DFT results

a-Si$_{3}$N$_{4}$ slab terminated by NH$_{2}$ (4.3 nm⁻²) and NH (4.3 nm⁻²), MoO2Cl2 adsorbed on a full inhibitor layer of hexafluoroacetylacetone (enol) (bound by Hhfac + NH2* → C5HO2F6* + NH3; 1.7 per nm²), less one molecule per cell,, 1.16 nm² supercell, gas pressure 10 Pa
functional: transition-state theory on HSE06-D3(BJ)//r2SCAN+rVV10
remark: not checked against measurements; one patch of a glass that a learned potential made; the slab has a lower form; with estimated vibrations
log10(equilibrium coverage) of the molecularly adsorbed species at 400 °C, as a fraction of sites and with reactions neglected: -3.9

a-SiO$_{2}$ slab with 4.1 surface OH per nm², tricarbonyl(trimethylenemethane)ruthenium adsorbed on a full inhibitor layer of butanoic acid (bound by nPrCOOH + OH* → C4H7O2* + H2O; 3.4 per nm²), less one molecule per cell,, 1.45 nm² supercell, gas pressure 10 Pa
functional: transition-state theory on ωB97M-V//r2SCAN+rVV10
remark: not checked against measurements; one patch of a glass that a learned potential made; the slab has a lower form; with estimated vibrations
log10(equilibrium coverage) of the molecularly adsorbed species at 250 °C, as a fraction of sites and with reactions neglected: -8.1